Computed values

With transition-state theory on HSE06-D3(BJ)//r²SCAN+rVV10 with a CCSD(T) cluster correction, we obtain for the reaction N-H* + GaMe3 → N-GaMe2* + CH4 (first ligand exchange) on low-cristobalite SiO2(101) carrying 4.9 NH2 per 100 Å² (1.63 nm² supercell) (remark: r2SCAN+rVV10 missed its lab check on barriers; the surface is metastable, as it has a lower form) a decadic logarithm of the rate of passage over the barrier (s⁻¹ per empty site) starting from gas at 1 Torr and 200 °C of -4.0, a decadic logarithm of the rate of passage over the barrier (s⁻¹ per empty site) starting from gas at 1 Torr and 300 °C of -3.3, a decadic logarithm of the rate of passage over the barrier (s⁻¹ per empty site) starting from gas at 1 Torr and 400 °C of -2.7, a common logarithm of the rate coefficient in s⁻¹ for reaction from the adsorbed state at T = 100 °C of -7.7, a common logarithm of the rate coefficient in s⁻¹ for reaction from the adsorbed state at T = 200 °C of -3.4 and a common logarithm of the rate coefficient in s⁻¹ for reaction from the adsorbed state at T = 300 °C of -0.6.